With r²SCAN, we obtain for Y2PtGa3 (Cm) a calculated band-gap energy of 0.00 eV. Calculations on Na2MgSiO4 (Pna2_1) with r²SCAN yield a calculated band-gap energy of 4.58 eV. Calculations on RbCuPdSe5 (P2_1/m) with r²SCAN yield a calculated band-gap energy of 1.13 eV. With r²SCAN+U, we obtain for iron(II) tantalate (P2) a calculated band-gap energy of 1.60 eV.